Calculated properties

DFT (r2SCAN) gives Mn2SeS (#187) an electron effective mass of 0.82 m_0.